{"compound": "CaMnTi8(PO4)12", "space_group": "R-3, No. 148", "method": "r2SCAN+U", "electrons per atom (filled shells, Mn 3d)": 5.1, "band centre from the valence band top (filled shells, Mn 3d) [eV]": -1.87, "electrons per atom (filled shells, Ti 3d)": 1.9, "band centre from the valence band top (filled shells, Ti 3d) [eV]": -4.13, "electrons per atom (filled shells, P 3p)": 1.0, "band centre from the valence band top (filled shells, P 3p) [eV]": -5.41}